{"compound": "Pb2MoO5", "space_group": "C2/m", "system": "+2% uniaxial strain along [100]", "method": "optB88-vdW", "energy relative to the unstrained structure [meV atom⁻¹]": 0.788, "σ_uniaxial (tensile > 0) [GPa]": 0.941}
{"compound": "alpha-Si₃N₄", "space_group": "P31c, trigonal", "system": "shear strain of +1.8% between the [0001] and [11̄00] directions", "method": "PBEsol", "energy relative to the unstrained structure [meV atom⁻¹]": 1.286, "shear stress component [GPa]": 2.166}
{"compound": "CsCl-type MgPd", "system": "under uniaxial strain of +3% in the [001] direction", "method": "AM05", "remark": "doubtful", "energy relative to the unstrained structure [meV atom⁻¹]": -1.870}
{"compound": "alpha-NiS", "space_group": "P6₃/mmc, hexagonal", "system": "under biaxial strain of +1.2% in the (0001) plane", "method": "MACE-MPA-0 (machine-learned potential)", "energy relative to the unstrained structure [meV atom⁻¹]": 2.350, "mean in-plane stress σ∥ (positive = tensile) [GPa]": 2.314}
{"compound": "orthorhombic C5 Si4 Sn1", "space_group": "Imm2, orthorhombic", "system": "under biaxial strain of +0.5% in the (001) plane", "method": "GFN1-xTB (tight binding)", "energy relative to the unstrained structure [meV atom⁻¹]": 0.595, "mean in-plane stress σ∥ (positive = tensile) [GPa]": 1.633}
{"compound": "monoclinic Ge1 Si1 Sn1", "space_group": "Cm, monoclinic", "system": "under biaxial strain of +1.6% in the (100) plane", "method": "PBE", "energy relative to the unstrained structure [meV atom⁻¹]": 5.251, "mean in-plane stress σ∥ (positive = tensile) [GPa]": 1.948}
{"compound": "orthorhombic Hf1 O5 Sc2", "space_group": "Cmc2₁, orthorhombic", "system": "under uniaxial strain of -3.6% in the [100] direction", "method": "WC", "energy relative to the unstrained structure [meV atom⁻¹]": 10.96, "σ_uniaxial (tensile > 0) [GPa]": -7.287}
{"compound": "orthorhombic Al1 Cl1 O1", "space_group": "Pmmn, orthorhombic", "system": "+2% [100] uniaxial strain, lateral dimensions fixed", "method": "PBE+D3(BJ)", "energy relative to the unstrained structure [meV atom⁻¹]": 3.422, "σ_uniaxial (tensile > 0) [GPa]": 3.842}
{"compound": "cubic Bi1 Br6 Cs2 Tl1", "space_group": "Fm3̄m, cubic", "system": "under biaxial strain of -1.5% in the (001) plane", "method": "SevenNet-l3i5+D3(BJ) (machine-learned potential)", "energy relative to the unstrained structure [meV atom⁻¹]": 2.713, "mean in-plane stress σ∥ (positive = tensile) [GPa]": -0.729}
{"compound": "trigonal Cd1 O2 Zn1", "space_group": "P3m1, trigonal", "system": "under biaxial strain of -0.5% in the (0001) plane", "method": "SevenNet-0 (machine-learned potential)", "energy relative to the unstrained structure [meV atom⁻¹]": 0.324, "mean in-plane stress σ∥ (positive = tensile) [GPa]": -0.713}
{"compound": "orthorhombic Mo1 Ta1 W1", "space_group": "Fmm2, orthorhombic", "system": "under biaxial strain of -1.5% in the (001) plane", "method": "EAM (force field)", "energy relative to the unstrained structure [meV atom⁻¹]": 10.48, "mean in-plane stress σ∥ (positive = tensile) [GPa]": -7.034}
{"compound": "diamond (C)", "system": "under biaxial strain of -1.5% in the (001) plane", "method": "r²SCAN+D3(BJ)-ATM", "energy relative to the unstrained structure [meV atom⁻¹]": 9.881, "mean in-plane stress σ∥ (positive = tensile) [GPa]": -19.29}
{"compound": "HfO2", "space_group": "P42/nmc", "system": "+1.6% uniaxial strain along [100]", "method": "LDA", "energy relative to the unstrained structure [meV atom⁻¹]": 2.080, "σ_uniaxial (tensile > 0) [GPa]": 4.223}
{"compound": "monoclinic Cl3 I2 Na5", "space_group": "C2/m, monoclinic", "system": "under biaxial strain of -0.5% in the (001) plane", "method": "PET-OMAD-S (machine-learned potential)", "energy relative to the unstrained structure [meV atom⁻¹]": 0.183, "mean in-plane stress σ∥ (positive = tensile) [GPa]": -0.217}
{"compound": "rhombohedral Al2 As1 P1", "space_group": "R3m, rhombohedral", "system": "under uniaxial strain of -0.75% in the [112̄0] direction", "method": "PBE+D4", "energy relative to the unstrained structure [meV atom⁻¹]": 0.451, "σ_uniaxial (tensile > 0) [GPa]": -0.907}
{"compound": "trigonal Ag1 Br2 In1", "space_group": "P3̄m1, trigonal", "system": "under biaxial strain of +1.5% in the (0001) plane", "method": "optB88-vdW", "energy relative to the unstrained structure [meV atom⁻¹]": 1.192, "mean in-plane stress σ∥ (positive = tensile) [GPa]": 0.449}
{"compound": "monoclinic Al1 N6 Sc5", "space_group": "C2/m, monoclinic", "system": "under biaxial strain of -1% in the (001) plane", "method": "PBE", "energy relative to the unstrained structure [meV atom⁻¹]": 3.500, "mean in-plane stress σ∥ (positive = tensile) [GPa]": -4.912}
{"compound": "Pd2Ni2GeSi3", "space_group": "Pm", "system": "-1.5% uniaxial strain along [001]", "method": "MACE-MPA-0 (machine-learned potential)", "energy relative to the unstrained structure [meV atom⁻¹]": 1.204, "σ_uniaxial (tensile > 0) [GPa]": -1.842}
{"compound": "BiSbSe3", "system": "sheet, -1% biaxial strain in its plane", "method": "r²SCAN", "energy relative to the unstrained structure [meV atom⁻¹]": 1.849, "average in-plane stress (tensile positive) [N/m]": -0.975}
{"compound": "trigonal Co3 Cu2", "space_group": "P3m1, trigonal", "system": "under biaxial strain of +2% in the (0001) plane", "method": "PET-OMat-S (machine-learned potential)", "energy relative to the unstrained structure [meV atom⁻¹]": 9.336, "mean in-plane stress σ∥ (positive = tensile) [GPa]": 6.435}
{"compound": "Ge1 Sb2 Te4", "system": "isolated sheet, uniaxially strained by +1% along a shortest lattice vector", "method": "PET-OMat-S (machine-learned potential)", "energy relative to the unstrained structure [meV atom⁻¹]": 0.405, "uniaxial membrane stress (negative in compression) [N/m]": 0.550}
{"compound": "wurtzite ZnS", "space_group": "P6₃mc, hexagonal", "system": "under uniaxial strain of +1% in the [0001] direction", "method": "MS2", "energy relative to the unstrained structure [meV atom⁻¹]": 0.629, "σ_uniaxial (tensile > 0) [GPa]": 1.235}
{"compound": "trigonal Al5 Ga1 P6", "space_group": "P31m, trigonal", "system": "under biaxial strain of +0.8% in the (0001) plane", "method": "PBE", "energy relative to the unstrained structure [meV atom⁻¹]": 1.522, "mean in-plane stress σ∥ (positive = tensile) [GPa]": 1.448}
{"compound": "defect chalcopyrite HgGa2Se4", "space_group": "I-4", "system": "+2% biaxial strain in the (001) plane, other dimensions held", "method": "PET-MAD-S 1.6 (machine-learned potential)", "energy relative to the unstrained structure [meV atom⁻¹]": 4.808, "mean in-plane stress σ∥ (positive = tensile) [GPa]": 1.401}